Relaxed structures from a DFT study of Ga on Si's site next to Mg on Si's site in SiO2 (P3221)

They can include metastable forms and reference structures, such as a clean host or a free molecule. Learned potentials proposed many of the starting structures, and made any amorphous part.

A periodic cell (GaMgO96Si46, net moment 1 μB), relaxed in r2SCAN:
144
Lattice="-12.2978 4.2601 0 -2.4596 -12.7802 0 7.3787 4.2601 10.8319" pbc="T T T"
Si -11.011 -2.038 0
Si -1.17 -1.999 0.014
Si -8.55 2.149 0.005
O -4.556 -10.307 0.645
O -2.151 -5.958 0.644
O -6.925 -5.94 0.554
O -4.612 -1.808 0.627
O -7.074 2.404 0.587
O -11.985 2.464 0.617
O -9.579 -1.746 0.677
Mg -13.291 -5.337 0.855
O -9.242 -6.97 1.102
O -12.021 -2.622 1.142
O -7.092 -2.481 1.145
O -4.54 -6.738 1.206
O -2.15 -2.475 1.206
O -9.548 1.731 1.198
O -4.576 1.778 1.151
O -2.087 -10.926 1.532
Si -1.178 -6.55 1.778
Si -6.017 -6.469 1.781
Si -3.625 -2.26 1.824
Si -8.536 -2.231 1.812
Si -11.028 1.943 1.81
Si -6.049 1.978 1.753
Si -3.6 -10.775 1.888
O -1.711 -8.015 2.327
O -6.586 -7.84 2.433
O -11.559 0.528 2.39
O -9.037 -3.609 2.476
O -4.127 -3.648 2.475
O -6.532 0.615 2.455
O -1.77 0.627 2.471
O -9.051 4.611 2.459
Ga -10.212 -6.979 2.558
O -6.036 3.166 2.866
O -3.764 -9.593 3.041
O -1.057 -5.523 3.018
O -10.902 -5.379 3.033
O -6.012 -5.38 2.979
O 1.27 -1.256 3.027
O -8.447 -1.104 2.965
O -3.612 -1.146 2.994
Si -7.543 -8.508 3.529
Si -2.682 -8.539 3.58
Si -0.155 -4.308 3.609
Si -9.978 -4.208 3.643
Si -5.083 -4.235 3.634
Si -7.499 0.028 3.61
Si -2.664 -0.004 3.635
Si -10.075 4.172 3.613
O -8.641 -7.334 4.054
O -3.464 -7.279 4.208
O -1.097 -3.146 4.213
O 1.336 1.113 4.218
O -8.427 1.197 4.214
O -10.871 -3.052 4.306
O -6.026 -3.091 4.267
O -3.601 1.142 4.291
O -1.694 -9.153 4.7
O -9.003 -4.842 4.788
O -4.172 -4.846 4.825
O 0.797 -4.843 4.8
O -6.584 -0.586 4.788
O -1.701 -0.642 4.775
O -4.233 3.679 4.761
O -9.184 3.637 4.86
Si -8.576 -6.271 5.368
Si -3.596 -6.225 5.423
Si -6.065 -1.966 5.433
Si -1.13 -2.023 5.383
Si 1.28 2.242 5.357
Si -8.533 2.279 5.412
Si -3.659 2.295 5.416
Si 1.336 -6.204 5.481
O -7.083 -6.219 5.946
O -4.586 -1.752 6.044
O 0.335 -1.809 6.025
O 2.728 2.498 6.029
O -7.063 2.628 5.982
O -2.161 -5.963 6.102
O -2.198 2.54 6.057
O -9.524 -1.683 6.16
O 0.269 1.756 6.517
O -7.121 5.975 6.497
O -4.611 -6.793 6.56
O 0.301 -6.744 6.599
O 2.817 -2.557 6.58
O -7.049 -2.452 6.616
O -2.121 -2.532 6.556
O -4.643 1.825 6.598
Si -6.084 -6.571 7.177
Si -1.154 -6.503 7.248
Si -3.569 -2.256 7.191
Si 1.348 -2.309 7.192
Si -1.175 1.982 7.184
Si 3.734 2.001 7.191
Si -6.13 2.057 7.178
Si -8.49 -2.19 7.307
O -6.746 0.683 7.706
O -4.09 -3.655 7.819
O 0.859 -3.723 7.795
O -1.668 0.586 7.823
O -1.716 -7.888 7.853
O -9.001 -3.614 7.883
O 3.228 0.633 7.865
O -4.125 4.881 7.926
O -6.057 -5.337 8.247
O 3.87 3.143 8.322
O -1.061 -5.408 8.43
O -3.502 -1.166 8.373
O 1.401 -1.181 8.356
O -6.063 3.147 8.372
O -1.071 3.06 8.378
O 3.924 -5.397 8.513
Si -4.981 -4.36 8.936
Si 2.332 -8.503 9.014
Si -0.071 -4.265 9
Si -2.568 -0.023 9.02
Si 2.293 -0.011 9.019
Si -0.149 4.211 9.015
Si -7.478 0.119 9.058
Si -5.111 4.249 9.052
O -0.942 -3.028 9.54
O 3.761 -3.007 9.595
O 1.326 1.123 9.64
O 1.386 -7.365 9.652
O -3.499 1.127 9.658
O -1.15 5.263 9.705
O -6.045 5.399 9.682
O -5.844 -3.126 9.776
O -4.122 -5.04 10.083
O 0.838 -4.86 10.196
O -1.665 -0.63 10.216
O 3.22 -0.555 10.226
O -6.428 -0.157 10.181
O -4.208 3.595 10.221
O 0.831 3.631 10.158
O 5.694 3.635 10.189
O -4.889 -2.506 10.483
Si 1.373 -6.25 10.829
Si -1.022 -2.004 10.788
Si 3.768 -1.958 10.812
Si 1.306 2.237 10.811

A periodic cell (GaMgO96Si46, charge -1), relaxed in r2SCAN:
144
Lattice="-12.2978 4.2601 0 -2.4596 -12.7802 0 7.3787 4.2601 10.8319" pbc="T T T"
Si -6.012 -10.497 0.021
Si -1.209 -1.985 0.045
Si -8.502 2.145 0.071
Mg -13.505 -5.703 0.362
O -6.937 -5.965 0.544
O -4.547 -10.294 0.641
O -2.189 -5.977 0.554
O -4.643 -1.81 0.641
O -12.027 2.495 0.642
O -9.625 -1.723 0.687
O -7.047 2.335 0.714
O -9.203 -7.015 1.145
O -12.083 -2.589 1.101
O -7.138 -2.5 1.109
O -4.562 -6.754 1.157
O -2.181 -2.469 1.24
O -9.587 1.743 1.19
O -4.541 1.771 1.195
O -2.14 -10.98 1.574
Ga -10.907 -6.853 1.625
Si -1.253 -6.574 1.728
Si -6.038 -6.528 1.765
Si -8.579 -2.263 1.798
Si -3.665 -2.288 1.834
Si -11.064 1.931 1.815
Si -3.648 -10.786 1.925
Si -5.994 1.94 1.861
O -1.855 -7.95 2.349
O -11.587 0.488 2.327
O -9.256 4.499 2.267
O -6.575 -7.917 2.383
O -9.087 -3.654 2.411
O -4.185 -3.687 2.437
O -6.458 0.539 2.511
O -1.866 0.618 2.457
O -11.066 -5.401 2.721
O -1.143 -5.507 2.944
O -6.014 -5.458 2.985
O -3.644 -1.211 3.036
O -8.44 -1.145 2.959
O -5.949 3.085 2.999
O -3.799 -9.626 3.085
O 1.204 -1.341 3.094
Si -10.097 -4.366 3.467
Si -0.174 -4.363 3.546
Si -7.442 -8.546 3.593
Si -2.725 -8.544 3.606
Si -5.108 -4.288 3.617
Si -2.681 -0.066 3.648
Si -7.482 -0.031 3.624
Si -10.121 4.142 3.551
O -10.978 -3.209 4.193
O -1.07 -3.2 4.212
O 1.327 1.079 4.22
O -8.396 1.159 4.21
O -8.327 -7.423 4.326
O -3.553 -7.364 4.341
O -6.067 -3.16 4.258
O -3.616 1.019 4.384
O -9.153 -4.99 4.639
O -1.696 -9.177 4.686
O 0.796 -4.964 4.69
O -1.645 -0.688 4.727
O -9.131 3.64 4.735
O -3.99 3.608 4.705
O -4.146 -4.852 4.786
O -6.603 -0.659 4.819
Si 1.305 -6.349 5.35
Si 1.317 2.233 5.337
Si -8.489 2.309 5.344
Si -8.527 -6.25 5.41
Si -1.09 -2.062 5.359
Si -6.077 -2.047 5.436
Si -3.578 2.236 5.437
Si -3.63 -6.216 5.471
O -7.019 2.687 5.899
O -4.586 -1.859 6.016
O -9.534 -1.848 6.002
O 0.369 -1.838 6.004
O 2.783 2.5 5.967
O -2.169 -5.965 6.102
O -7.128 -5.854 6.143
O -2.111 2.411 6.078
O 0.29 -6.81 6.525
O -2.09 -2.541 6.533
O 2.864 -2.483 6.544
O -7.058 -2.5 6.635
O 0.37 1.762 6.565
O -4.611 1.881 6.622
O -7.07 6.029 6.577
O -4.659 -6.619 6.659
Si -6.119 2.137 7.127
Si -1.133 -6.508 7.218
Si -3.534 -2.251 7.175
Si 1.396 -2.284 7.176
Si -8.537 -2.215 7.229
Si -1.079 1.954 7.231
Si 3.754 2.033 7.174
Si -6.11 -6.326 7.314
O -6.796 0.78 7.629
O 0.943 -3.701 7.806
O 3.226 0.669 7.849
O -1.705 -7.864 7.871
O 3.273 -7.852 7.919
O -3.987 -3.61 7.913
O -1.526 0.577 7.93
O -4.171 5.082 7.982
O -3.488 -1.058 8.245
O 3.797 -5.3 8.327
O 1.4 -1.139 8.32
O -6.066 3.241 8.305
O 3.812 3.182 8.315
O -0.978 -5.401 8.377
O -1.046 3.09 8.376
O -5.978 -5.173 8.475
Si -7.617 0.207 8.916
Si 2.288 -8.49 9.026
Si -0.022 -4.252 8.981
Si -2.553 -0.016 9.031
Si 2.28 0.032 8.994
Si -0.137 4.24 9.033
Si -5.13 4.321 9.043
Si -4.829 -4.229 9.122
O -0.924 -3.031 9.506
O 3.639 -2.917 9.474
O -3.486 1.145 9.646
O 1.306 1.164 9.608
O 1.356 -7.345 9.668
O -1.131 5.281 9.744
O -6.104 5.395 9.737
O -5.485 -3.027 10.082
O -6.624 -0.114 10.074
O -3.889 -4.995 10.15
O 0.84 -4.848 10.212
O -1.729 -0.686 10.248
O 3.176 -0.507 10.227
O -4.21 3.61 10.163
O 5.639 3.637 10.206
O 0.838 3.657 10.177
O -4.367 -2.227 10.711
Si -1.034 -2.047 10.791
Si 3.715 -1.938 10.758
Si -3.669 2.238 10.817
Si 1.281 2.245 10.81

A periodic cell (GaMgO96Si46, charge -2, net moment 1 μB), relaxed in r2SCAN:
144
Lattice="-12.2978 4.2601 0 -2.4596 -12.7802 0 7.3787 4.2601 10.8319" pbc="T T T"
Si -6.002 -10.524 0.024
Si -11.026 -2.066 -0.001
Si -6.095 -1.973 0
Si -8.531 2.29 0.027
Si -8.464 -6.296 0.055
Mg -13.352 -5.921 0.097
O -6.958 -6.019 0.587
O -2.184 -5.965 0.589
O -11.557 -5.861 0.569
O -4.632 -1.781 0.649
O -11.981 2.41 0.627
O -7.029 2.434 0.622
O -4.556 -10.277 0.659
O -9.576 -1.793 0.66
O -2.169 -2.513 1.142
O -4.559 -6.757 1.193
O -12.038 -2.529 1.165
O -7.094 -2.495 1.157
O -9.492 1.679 1.196
O -4.562 1.758 1.181
O -9.286 -6.817 1.341
O -2.099 -11.102 1.368
Si -3.561 -10.822 1.843
Si -10.837 -6.505 1.791
Si -6.03 -6.522 1.808
Si -1.217 -6.53 1.757
Si -8.55 -2.261 1.812
Si -3.62 -2.286 1.809
Si -10.959 1.969 1.796
Si -6.034 1.979 1.793
O -11.476 -7.876 2.405
O -1.771 -7.886 2.428
O -6.554 0.597 2.447
O -1.8 0.612 2.435
O -6.569 -7.9 2.45
O -4.14 -3.662 2.473
O -9.023 -3.646 2.478
O -11.483 0.593 2.466
O -1.111 -5.404 2.927
O 1.383 -1.132 2.919
O -3.624 -9.69 3.036
O -6.012 -5.401 2.978
O -3.577 -1.191 2.995
O -8.476 -1.12 2.955
O -5.988 3.104 2.952
O -10.797 -5.499 3.093
Si -9.993 4.309 3.526
Si -7.521 -8.527 3.597
Si -2.664 -8.539 3.61
Si -5.075 -4.271 3.648
Si -0.157 -4.288 3.592
Si -7.524 0.013 3.597
Si -2.657 -0.019 3.623
Si -9.919 -4.293 3.66
O -8.474 -7.4 4.241
O -1.072 -3.124 4.229
O -8.447 1.173 4.231
O 1.36 1.151 4.233
O -3.579 -7.397 4.291
O -10.869 -3.151 4.294
O -5.998 -3.124 4.309
O -3.605 1.088 4.312
O -9.088 3.682 4.719
O -1.674 -9.124 4.758
O -8.936 -4.852 4.819
O -4.152 -4.914 4.803
O 0.754 -4.924 4.768
O -6.6 -0.613 4.755
O -1.669 -0.622 4.755
O -4.129 3.62 4.759
Si -8.497 -6.287 5.413
Si 1.326 -6.276 5.435
Si -6.055 -1.963 5.445
Si -1.143 -2.003 5.395
Si -3.655 2.239 5.443
Si -8.538 2.324 5.367
Si 1.289 2.263 5.395
Si -3.638 -6.292 5.467
O -7.023 -6.142 6.026
O 0.314 -1.76 6.042
O -4.584 -1.669 6.03
O -7.078 2.645 5.977
O -2.161 -6.043 6.075
O -9.529 -1.722 6.085
O -2.205 2.458 6.114
O 2.74 2.495 6.067
O -2.139 -2.508 6.547
O 2.773 -2.447 6.545
O -4.607 -6.828 6.641
O 0.312 -6.786 6.587
O -7.062 -2.405 6.628
O -4.687 1.77 6.591
O 0.277 1.767 6.558
O -7.078 6.025 6.561
Si -1.143 -6.527 7.232
Si -3.615 -2.297 7.186
Si 1.324 -2.23 7.215
Si -6.172 2.021 7.167
Si 3.769 2.014 7.214
Si -6.103 -6.67 7.258
Si -8.524 -2.185 7.282
Si -1.165 1.978 7.254
O -6.851 0.657 7.647
O -4.179 -3.692 7.671
O -4.203 4.662 7.752
O -1.663 -7.904 7.888
O -9.043 -3.602 7.861
O 0.811 -3.61 7.875
O -1.642 0.592 7.921
O 3.263 0.64 7.892
O -1.039 -5.399 8.378
O 3.747 -5.334 8.445
O -3.497 -1.204 8.378
O 1.371 -1.092 8.363
O -6.112 3.043 8.42
O -1.075 3.118 8.402
O 3.852 3.146 8.361
O -6.19 -5.705 8.505
Si 2.351 -8.515 9.023
Ga -5.194 -4.302 9.033
Si -0.106 -4.262 9.041
Si 4.659 -4.093 9.002
Si 2.285 0.05 9.038
Si -5.111 4.169 8.999
Si -0.168 4.289 9.046
Si -2.586 -0.077 9.069
O -6.378 -2.964 9.483
O 3.636 -2.904 9.501
O 1.332 1.219 9.618
O -6.015 5.338 9.649
O 1.41 -7.4 9.703
O -1.051 -3.149 9.711
O -3.527 1.078 9.681
O -1.102 5.442 9.658
O 0.838 -4.895 10.186
O -1.617 -0.664 10.222
O -6.658 -0.105 10.181
O -4.163 3.568 10.162
O 5.739 3.594 10.158
O 0.76 3.687 10.232
O 3.154 -0.506 10.282
O -4.118 -4.814 10.38
Si 3.722 -1.939 10.794
Si 6.242 2.209 10.805
